First-principles data

We ran mBJ on CsRbPtH4 (cesium rubidium platinum hydride) in I-4m2, No. 119 and found that its conduction-band effective mass is 0.93 m₀.

When ordered Al0.5Ga0.5N in P3m1, No. 156 (+2.4% [0001] uniaxial strain, lateral dimensions fixed) is calculated with SCAN, the conduction-band effective mass is 0.23 m₀.

We ran r²SCAN on NaCuCdS2 in P3m1 and found that its conduction-band effective mass is 0.17 m₀.

When Al4HgSb4Te in R3m, No. 160 is calculated with r²SCAN, the conduction-band effective mass is 0.10 m₀.

When ordered Y3Sc0.5In0.5N4 in P2/m, No. 10 (uniaxial strain ε = -1.6% along [100]) is calculated with r²SCAN, the conduction-band effective mass is 0.28 m₀.

When Mo3WTe8 in Imm2 (+0.75% biaxial strain in the (010) plane) is calculated with r²SCAN+rVV10 (remark: doubtful), the conduction-band effective mass is 0.78 m₀.

When ordered InAl0.5Ga0.5Se3 in R3m, No. 160 (uniaxial strain ε = +1.5% along [11-20]) is calculated with rev-vdW-DF2, the conduction-band effective mass is 0.10 m₀.

When ordered NaTaSe1.5S0.5 in P3m1, No. 156 (under biaxial strain of +2% in the (0001) plane, other dimensions fixed) is calculated with HSE, the conduction-band effective mass is 0.50 m₀.

When BeZn3TeS3 in Amm2 is calculated with BEEF-vdW, the conduction-band effective mass is 0.19 m₀.

We ran r²SCAN on ordered Li0.5Na0.5BiTi2O6 in Amm2, No. 38 (remark: doubtful: two programs disagree under PBEsol) and found that its conduction-band effective mass is 0.70 m₀.

When C6H2F4O2 in P21/c, No. 14 (under 0.5 GPa) is calculated with rVV10, the conduction-band effective mass is 0.61 m₀.

When CaNb2Se6 (calcium niobium selenide) in C2/m, No. 12 is calculated with GGA-PBEsol, the conduction-band effective mass is 0.99 m₀.

We ran DFT-LDA on Na2YLaO4 (sodium yttrium lanthanum oxide) in P2/m, No. 10 and found that its conduction-band effective mass is 0.45 m₀.

We ran r²SCAN on SrTa4O11 (strontium tantalum oxide) in P6322, No. 182 (uniaxial strain ε = +1% along [1-100]) and found that its conduction-band effective mass is 1.94 m₀.

When calcium squarate in I41/amd, No. 141 (uniaxial strain ε = +0.8% along [100]) is calculated with GGA-PBEsol, the conduction-band effective mass is 2.19 m₀.

When RbCaSbI6 in P312 is calculated with DFT-LDA (remark: doubtful: it relaxed to a cell whose proportions differ from the given one's by over 8%), the conduction-band effective mass is 0.70 m₀.